With r²SCAN+rVV10, we obtain for monoclinic Al2SiO5 (C2/c, no. 15) a formation enthalpy of -3.19 eV/atom. Measurements on Al2SiO5 (sillimanite, Pnma) find a formation enthalpy of -2586.4 kJ/mol (298 K).